Simulation summary

- C23H40N2O5 [P1, #1]: hybrid DFT (HSE06) calculated band gap 4.94 eV